Computed values

bare Cu(111) versus amorphous Si3N4 with 4.3 NH2 and 4.3 NH per nm², initial uptake of tetrakis(tert-butoxo)hafnium after the inhibitor aniline (100 Pa; a full layer wherever it stays), precursor at 10 Pa by transition-state theory on optB88-vdW//r²SCAN+rVV10 (no better than guessing on published processes) (remark: r2SCAN+rVV10 missed its lab check on sticking probabilities; first steps on ideal surfaces, not a film's selectivity; one patch of a glass that a learned potential made; the slab has a lower form; this approach missed its lab check on selectivity; uptake on Cu(111) is rough) -> log10(R_Cu(111)/R_Si$_{3}$N$_{4}$) for uptake at 150 °C -0.5
P21/c HfO$_{2}$ co-doped with 3.12% Nb on the cation sublattice and 1.56% N on the anion sublattice, zero pressure, one Hf$_{31}$NbO$_{63}$N SQS by r²SCAN+rVV10 -> average Bader charge per Nb atom 2.78 e, average Bader charge per Hf atom 2.72 e, average Bader charge per O atom -1.36 e, average Bader charge per N atom -1.62 e
first transition state in the aqueous oxidation of the Si-Si bond of SiH2(OH)-SiH2PH2 (a cluster model of phosphorus-doped silicon) by HO2⁻, 3 further explicit waters, etchant at 1 mol/L, multistep oxidation; at this point: Si-O forms by B3LYP-D4/C-PCM -> internuclear distance of the scissile Si–Si bond to the leaving group 2.347 Å, absolute value of the imaginary frequency 57 cm^-1, incipient Si–O bond length 2.334 Å, entering group–reaction centre–leaving group angle 79 degrees
Cu$_{2}$O(100) surface bearing 5.6 bridging OH groups per nm², representing the native oxide of copper, inhibitor layer of ethanol (bound by EtOH + OH* → C2H5O* + H2O), 0.7 molecules per nm² in a 1.43 nm² surface cell by r²SCAN+rVV10 -> fractional coverage based on van der Waals radii 0.13, largest opening diameter 11.8 Å, mean molecular height above the surface, measured to the topmost atom 2.8 Å
the gas-phase reaction HfCpCl3 + Si(NH2)4 → Hf(NH2)Cl3 + Si(NH2)3(cyclo[CHCHCHCHCH]), second reactant: a molecular model of an amino group; surface modeled: silicon nitride by transition-state theory with Eckart tunneling on PW6B95-D3(BJ)//ωB97X-D3(BJ) (remark: not checked against measurements; another of the model's groups binds in the highest saddle, which may lie too low) -> log10 k at 100 °C (high-pressure limit, k in cm³ molecule⁻¹ s⁻¹) -29.1, log10 k at 200 °C (high-pressure limit, k in cm³ molecule⁻¹ s⁻¹) -26.5, log10 k at 300 °C (high-pressure limit, k in cm³ molecule⁻¹ s⁻¹) -24.9, log10 k at 400 °C (high-pressure limit, k in cm³ molecule⁻¹ s⁻¹) -23.7
W (110), bare, reaction HfCl4 → HfCl3* + Cl* at a full inhibitor layer of trimethylamine (bound by NMe3 → C3H8N* + ½ H2; 3.4 per nm²), surface cell area 1.48 nm² by optB88-vdW//r²SCAN+rVV10 (remark: not checked against measurements; the inhibitors move aside, over an unknown barrier) -> reaction energy with the products still adsorbed, referenced to the separated reactants -0.94 eV
amorphous In-Ga-Zn oxide (In:Ga:Zn = 1:3:6), Zn atom (bonded to 4 O; 3.29 Å from the defect) at an O vacancy holding one H (charge +1; as H on metal; the missing O was bonded to 1 Ga and 3 Zn; nearest metals Ga at 1.7 Å, Zn at 2.1 Å, Zn at 2.4 Å, Zn at 2.8 Å and Zn at 3.3 Å) by DFT-r2SCAN (remark: not checked against measurements; a learned potential made the glass; without the cell's charged background, about 0.2 eV higher per unit of positive charge; with the core hole its sign may differ) -> ΔE$_{B}$(Zn 1s, initial state) with respect to the pristine-film Zn average -0.09 eV, initial-state Zn 1s core-level shift (CLS) from the same atom's binding energy in the pristine structure 0.01 eV
β-trisilicon tetranitride [P6$_{3}$/m], Si antisite on the N site, N site in a shell of 3 Si, mean radius 1.74 Å, charge states 0 and -1 with net moments of 1 μB and 0 μB respectively, the 0 state being metastable by DFT-HSE06 (remark: one charge is never the lowest (negative U); such energies were too low in their lab check) -> E$_{em}$ for electron capture at q = 0 (vertical, if radiative) 2.11 eV, vertical optical ionization energy, electron to the conduction band, initial charge state -1 4.31 eV, photon energy of vertical emission on hole capture at charge -1, if radiative 1.46 eV, vertical optical ionization energy, hole to the valence band, initial charge state 0 3.66 eV
bcc Mo(110) / 4 atomic planes of hcp Ti(0001) / hcp Ru(0001) junction, stacking sequence from the bottom, 11:10:12 surface-cell match, coherency strain at most 3.6%, relative azimuthal rotation of close-packed rows between neighbours 0° then 28° by DFT-r2SCAN (remark: an idealized interface) -> vertical distance between the facing atomic planes of Ti and the Mo below it 2.28 Å, shortest Mo–Ti distance across the interface between the lower Mo and the Ti layer 2.66 Å
substitutional Ti at the Si site 0.6 Å below the Co/Si-terminated CoSi(100) surface by rev-vdW-DF2 (remark: this method missed its lab check on pure metals; the clean slab may be magnetic) -> E$_{sub}$ (Ti replacing Si, solid Ti and Si as references) -0.09 eV
HfN/Al$_{0.67}$Sc$_{0.33}$N/HfN stack in short circuit ((0001)-oriented wurtzite film, Hf-terminated (111) electrodes), film thickness 8 cation planes, less abundant cation ordered in zigzag chains, rock-salt-structured HfN strained in-plane to match the film, atomically sharp interfaces, single-domain state by LDA on r²SCAN+rVV10 geometries (remark: the same calculation in HSE06 missed its lab check; a band edge is near the Fermi level in r2SCAN+rVV10, so carriers may spill into the film) -> electron barrier height for polarization directed away from the interface 0.48 eV, electron barrier Φ$_{e}$ at the interface with positive bound polarization charge 0.08 eV, hole injection barrier at the electrode from which the polarization points away 2.17 eV, depth of the valence-band maximum below the electrode Fermi level (P toward the interface) 2.57 eV
the gas-phase dissociation ZnCl2(AsH3) → ZnCl(AsH3) + Cl by ωB97M-V//ωB97X-D3(BJ) (remark: not checked against measurements) -> D_0 4.51 eV
amorphous HfO$_{2}$ surface with an OH density of 6.7 nm⁻², reaction O-H* + Ta(NMe2)5 → O-Ta(NMe2)4* + HNMe2 (Ta(NMe2)5 = pentakis(dimethylamido)tantalum), in-plane cell area 1.19 nm², pressure of the gas 10 Pa by transition-state theory on optB88-vdW//r²SCAN+rVV10 (remark: r2SCAN+rVV10 missed its lab check on sticking probabilities; a lower, reacted state exists; an upper limit; no saddle was found; one patch of a glass that a learned potential made) -> log10 of the net turnover frequency in s⁻¹ at 150 °C, neglecting competing reactions 4.1, log10 of the net turnover frequency in s⁻¹ at 250 °C, neglecting competing reactions 4.1, log10 of the net turnover frequency in s⁻¹ at 350 °C, neglecting competing reactions 4.0, log10 of the net turnover frequency in s⁻¹ at 450 °C, neglecting competing reactions 4.0
amorphous SiO$_{2}$ surface with an OH density of 4.1 nm⁻², reaction [C2H3O2]* + Ru(EtCp)(NC4H4) → EtCp* + [C2H3O2]Ru(NC4H4) (Ru(EtCp)(NC4H4) = (ethylcyclopentadienyl)(pyrrolyl)ruthenium) at a full inhibitor layer of acetic acid (bound by AcOH + OH* → C2H3O2* + H2O; 3.4 per nm²), less one molecule per cell,, surface cell area 1.45 nm² by HSE06-D3(BJ)//r²SCAN+rVV10 (remark: not checked against measurements; one patch of a glass that a learned potential made; the slab has a lower form) -> reaction energy with the products still adsorbed, referenced to the separated reactants 1.56 eV, reaction energy from the separated reactants to the separated products 2.92 eV
beta-gallium sesquioxide, Cr incorporated on the Ga sublattice, charge +1, spin 1, on the Ga site with 6 O at a mean 2.00 Å, about Cs symmetry, nucleus: O with 2 Ga at 1.86 to 2.01 Å and 1 Cr at 1.88 Å, 1.88 Å from the atom with the most spin, mean of 2 alike by DD-PBE0 on HSE06 geometries -> isotropic hyperfine parameter a for ¹⁷O 2.16 MHz, ¹⁷O dipolar hyperfine coupling T (A∥ = a$_{iso}$ + 2T) 2.36 MHz, oxygen-17 quadrupole coupling constant (QCC) 4.16 MHz, integrated spin magnetization in the atom's Voronoi volume 0.006 electrons
two-atom system of uncharged C and Ge in free space, pair potential normalized to the Coulomb repulsion of the bare nuclei, lowest electronic state obtained by scalar-relativistic r²SCAN (remark: not checked against measurements) -> screening function at r = 0.4 Å 0.114, screening function at r = 0.45 Å 0.0904, screening function at r = 0.5 Å 0.0721, screening function at r = 0.6 Å 0.0471, screening function at r = 0.7 Å 0.0319, screening function at r = 0.8 Å 0.0221
Ta$_{4}$N$_{3}$ [I4/mmm], $\mathrm{v_{Ta}}$ migration, ordered-alloy cell, matrix-element self-diffusion, no foreign solute by DFT-r2SCAN (remark: not checked against measurements; activation energies built on it missed their lab check) -> E$_{m}$ in the (001) plane 3.67 eV, upper limit on the migration energy for diffusion in all three dimensions 4.95 eV
Si$_{3}$H$_{8}$/C54-TiSi$_{2}$(111) (Si-terminated) by detailed balance with unit sticking on optB88-vdW//rev-vdW-DF2 (remark: the same calculation in rev-vdW-DF2 missed its lab check on binding energies; some starts fell apart, so it may be short-lived) -> log10 of the rate constant for desorption in s⁻¹ at 200 °C 10.7, log10 of the rate constant for desorption in s⁻¹ at 300 °C 12.0, log10 of the rate constant for desorption in s⁻¹ at 400 °C 12.9
am-InGaZnO$_{4}$, In atom (neighbours O at 2.04, 2.04, 2.12 and 2.15 Å; nearest metal Ga at 2.94 Å; 2.48 Å from the defect) at an O vacancy (charge +2; the missing O was bonded to 2 In and 2 Zn; nearest metals Zn at 2.0 Å, In at 2.2 Å, In at 2.5 Å, Zn at 2.6 Å and Ga at 3.1 Å) by DFT-r2SCAN (remark: such values missed their lab check, which had only other elements; a learned potential made the glass; includes a lasting rearrangement of the glass) -> ¹¹⁵In nuclear quadrupole coupling constant (C_Q) -209 MHz, quadrupolar asymmetry parameter η$_{Q}$ 0.83
the second intermediate in the aqueous cleavage of the Si-H bond of Si(OSiH3)3-H (a cluster model of silicon's native oxide) by NH2O⁻, 3 further explicit waters, etchant at 1 mol/L, associative path; at this point: adduct by ωB97M-V/SMD//B3LYP-D4 -> WBI(Si–H_leaving) 0.70, intrinsic atomic orbital (IAO) charge on the Si center 1.56 e, IAO charge q(H) of the leaving atom -0.32 e
Si(111), with one H on each top Si atom, band of the Si-H stretch of SiH bonded to three Si (5 modes per cell) at the reacting site before the step Si-H* + SiMe3(NMe2) → Si-SiMe3* + HNMe2, 1.2 nm² cell by r²SCAN+rVV10 (remark: not checked against measurements; this method's intensities are noisy on Si and Ge, and weak ones by twofold or more) -> infrared band strength per cell for out-of-plane polarisation 80 km/mol
CF + N⁺ + 2e⁻ channel in the electron ionization of gas-phase FCN, parent molecule: cyanogen fluoride by CCSD(T)//ωB97X-D3(BJ) -> thermochemical threshold at 0 K 21.63 eV
thermal ALD of TiAl on Al-terminated γ-TiAl(110) from Ti(CH3CH(CH3)O)4, then Al(CH3)3, doses: 10 Pa for 2 s then 100 Pa for 10 s, with 5 s purges by a mean-field microkinetic model on optB88-vdW//rev-vdW-DF2 (worse than guessing on published processes) (remark: this model missed its lab check; the model has no sink for the precursor's carbon, so any that stays limits growth; saturation is unsure, as dense layers rebuild the surface; no growth of TiAl, with solid TiC favoured; that may be false, as this functional puts deposition too far uphill; not yet steady) -> net GPC (Al, 200 °C) 0.00 atoms/nm², net GPC (Ti, 200 °C) 0.00 atoms/nm², net GPC (Al, 300 °C) 0.020 atoms/nm², net GPC (Ti, 300 °C) 0.00 atoms/nm²
h-BN-like GaN with 16.7% Sc substitution on the cation sublattice, layers constrained to be planar, zero pressure, one Ga$_{40}$Sc$_{8}$N$_{48}$ SQS by r²SCAN+rVV10 -> average Bader charge per Ga atom 1.69 e, average Bader charge per Sc atom 1.90 e, average Bader charge per N atom -1.73 e